Calculated properties

## V2N (P-31m, trigonal), H_{i} migration, highest TS for 2D diffusion in the (001) plane, H coordination: 3 V
r²SCAN results
q_Bader(H): -0.59 e
Bader atomic volume of hydrogen: 4.2 Å3

## Si (Fd-3m), cleavage through a sheet of interstitial H in the (111) plane, 15.61 H per nm² or 2 per primitive cell of the plane, neutral cell, cut between atomic planes 2.36 Å apart, with H on the relaxed surface after cleaving
r²SCAN results
q_Bader(H): -0.63 e
shortest hydrogen-silicon distance: 1.493 Å
height of hydrogen relative to the outermost substrate atom: 1.49 Å

## Ag (Fm-3m), H trapped at a vacancy, H next to 5 Ag
r²SCAN results
q_Bader(H): -0.20 e
Bader atomic volume of hydrogen: 4.8 Å3

## H interstitial in amorphous Ga-Zn-O (Ga:Zn = 1:5), total charge 0, r(H–Zn)₁ = 1.59 Å, r(H–Zn)₂ = 1.72 Å, r(H···O) = 2.45 Å to the nearest O
r²SCAN results
remark: a learned potential made the glass
Q_B(H): -0.30 e

## Mo2C (Pbcn, orthorhombic), H trapped at a vacancy of Mo, H coordinated by 3 Mo and 1 C
r²SCAN results
q_Bader(H): -0.34 e
Bader atomic volume of hydrogen: 5.1 Å3

## H interstitial in amorphous In-Zn-O (In:Zn = 1:2), q = 0, H–Zn = 1.66 Å, H–In = 2.18 Å, nearest O at 2.35 Å from H
r²SCAN results
remark: a learned potential made the glass
Q_B(H): -0.20 e

## O vacancy filled by one H in amorphous InGaZnO4, q = 0, H–Zn = 1.68 Å, H–In = 1.98 Å, nearest O at 2.41 Å from H
r²SCAN results
remark: a learned potential made the glass
Q_B(H): -0.45 e

## a-In-Ga-Zn-O (In:Ga:Zn = 2:1:2) containing an H_i defect, q = 0, H–Zn = 1.69 Å, H–In = 2.04 Å, nearest O at 2.35 Å from H
r²SCAN results
remark: a learned potential made the glass
Q_B(H): -0.25 e

## one additional H atom incorporated in an amorphous WSi2 matrix, in one cell, at the most stable site, with nearby atoms W 1.74, Si 2.11, Si 2.39 Å away
r²SCAN results
remark: a learned potential made the glass
partial charge on hydrogen from Bader analysis: -0.33 e
est. partial vol. of H: 2.7 Å3
displacement of the most displaced host atom (Si): 0.14 Å

## H_O (one H on an O site) in amorphous In-Ga-Zn oxide with In:Ga:Zn = 1:3:6, q = 0, H–In = 1.76 Å, H–Zn = 1.91 Å, nearest O at 2.34 Å from H
r²SCAN results
remark: a learned potential made the glass
Q_B(H): -0.39 e

## TiB2 (P6/mmm, hexagonal), H trapped at a vacancy of B, H adjacent to 1 B
r²SCAN results
q_Bader(H): -0.54 e
Bader atomic volume of hydrogen: 4.2 Å3

## an O vacancy holding one H in amorphous Ga-Zn oxide (Ga:Zn = 2:1), charge 0, with H bonded to Ga at 1.60 Å, Ga at 2.00 Å, and 2.62 Å from the nearest O
r²SCAN results
remark: a learned potential made the glass
Q_B(H): -0.41 e

## Ti2AlN (P63/mmc), interstitial H, another low site, H next to 3 Al and 2 Ti, 1.72 Å from the nearest ideal Al site
r²SCAN results
q_Bader(H): -0.95 e
Bader atomic volume of hydrogen: 7.6 Å3

## Mo3Al (Pm-3n, cubic), H_{i} migration, rate-limiting transition state for 3D diffusion, H with 1 Al and 3 Mo neighbors
r²SCAN results
q_Bader(H): -0.69 e
Bader atomic volume of hydrogen: 4.4 Å3

## O vacancy capturing one H in amorphous In-Ga-O (In:Ga = 1:5), total charge 0, r(H–Ga)₁ = 1.69 Å, r(H–Ga)₂ = 1.82 Å, r(H···O) = 2.65 Å to the nearest O
r²SCAN results
remark: a learned potential made the glass
Q_B(H): -0.49 e

## RuSi (Pm-3m, cubic), H_{i} migration, rate-limiting transition state for 3D diffusion, H with 3 Ru and 2 Si neighbors
r²SCAN results
q_Bader(H): -0.49 e
Bader atomic volume of hydrogen: 3.3 Å3